{"compound": "ZrWN", "space_group": "Cm", "method": "DFT-r2SCAN", "density [g/cm³]": 11.60, "mean distance to the nearest neighbour [Å]": 2.128, "lattice constant a [Å]": 5.365, "lattice constant b [Å]": 9.230, "lattice constant c [Å]": 5.015, "β of the conventional cell [°]": 90.09}
{"compound": "CdHgS2 (cadmium mercury sulfide)", "space_group": "No. 8", "method": "DFT-PBEsol", "density [g/cm³]": 6.255, "mean distance to the nearest neighbour [Å]": 2.529, "lattice constant a [Å]": 21.47, "lattice constant b [Å]": 4.142, "lattice constant c [Å]": 7.164, "β of the conventional cell [°]": 109.4}
{"compound": "ScInSi2O7", "space_group": "C2/c", "method": "DFT-PBEsol", "density [g/cm³]": 4.200, "mean distance to the nearest neighbour [Å]": 1.720, "lattice constant a [Å]": 10.26, "lattice constant b [Å]": 8.581, "lattice constant c [Å]": 6.556, "β of the conventional cell [°]": 116.1}
{"compound": "alpha-OPb", "method": "rev-vdW-DF2", "density [g/cm³]": 9.046, "mean distance to the nearest neighbour [Å]": 2.341, "lattice constant a [Å]": 4.033, "lattice constant c [Å]": 5.039, "mean distance from the Pb site to its 4 nearest neighbours [Å]": 2.341, "experiment": "density 9.3 g/cm³ (litharge (tetragonal)), a = 3.974, c = 5.022 Å (litharge)"}